First-principles data

| compound | case | theory | remark | result |
|---|---|---|---|---|
| bare Ti(0001) | ordered monolayer of the amine C10H6F17N (R-NH2 → RNH2*, R = 1H,1H,2H,2H-perfluorodecyl), 2.69 molecules per nm², 1 per cell | BEEF-vdW on rev-vdW-DF2 geometries | this kind of calculation missed its lab check; r2SCAN+rVV10's magnetism here may be an artefact; such changes were mostly too negative; without spin, though the layer may be magnetic | Φ_coated − Φ_uncoated -1.03 eV |
| anatase-type TiO2 with a clean exposed (101) plane | ordered monolayer of the carboxylic acid C12H25NO2 (R-COOH → RCOO* + H*, R = 11-aminoundecyl, H* on a surface anion), 5.17 molecules per nm², 2 per cell | rev-vdW-DF2 | this kind of calculation missed its lab check; such changes were mostly too negative | work function shift ΔΦ on coating (vacuum-level step, excluding band bending) -0.45 eV |
| W(110) (clean surface) | ordered monolayer of the phosphonic acid C7H9O3P (R-PO(OH)2 → RPO3H* + ½ H2, R = benzyl), 3.54 molecules per nm², 1 per cell | optB88-vdW on rev-vdW-DF2 geometries | this kind of calculation missed its lab check; such changes were mostly too negative; noisy by about 0.05 eV | Φ_coated − Φ_uncoated -2.53 eV |
| Nb(110) (clean surface) | ordered monolayer of the phosphonic acid C8H19O3P (R-PO(OH)2 → RPO3H* + ½ H2, R = octyl), 5.21 molecules per nm², 2 per cell | r2SCAN+rVV10 on rev-vdW-DF2 geometries | this kind of calculation missed its lab check; such changes were mostly too negative | Φ_coated − Φ_uncoated -2.72 eV |
| Ni(111) (clean surface) | ordered monolayer of the phosphonic acid C6H7O3P (R-PO(OH)2 → RPO3H* + ½ H2, R = phenyl), 3.21 molecules per nm², 1 per cell | BEEF-vdW on rev-vdW-DF2 geometries | this kind of calculation missed its lab check; such changes were mostly too negative | Φ_coated − Φ_uncoated -1.46 eV |
| 4H-SiC(0001) with one OH on every top-layer Si atom | ordered monolayer of the aminosilane C16H21NSi (O-H* + R-SiMe2(NMe2) → O-SiMe2R* + HNMe2, R = biphenyl-4-yl), 3.05 molecules per nm², 2 per cell | rev-vdW-DF2 | this kind of calculation missed its lab check; on the hexagonally stacked one of this polytype's two terraces; such changes were mostly too negative; the uncoated slab has two close forms, which differ in work function | work function shift ΔΦ on coating (vacuum-level step, excluding band bending) -0.30 eV |
| Si(111):H (1 H per topmost Si) | ordered monolayer of the alkene C8H7F9 (Si-H* + R-CH=CH2 → Si-CH2CH2R*, R = 1H,1H,2H,2H-perfluorohexyl), 2.61 molecules per nm², 1 per cell | r2SCAN+rVV10 on rev-vdW-DF2 geometries | this kind of calculation missed its lab check; such changes were mostly too negative | work function shift ΔΦ on coating (vacuum-level step, excluding band bending) 0.02 eV |
| Re(0001) (clean surface) | ordered monolayer of the thiol C4H10S (R-SH → RS* + ½ H2, R = butyl), 4.36 molecules per nm², 2 per cell | r2SCAN+rVV10 on rev-vdW-DF2 geometries | this kind of calculation missed its lab check; such changes were mostly too negative | Φ_coated − Φ_uncoated -1.81 eV |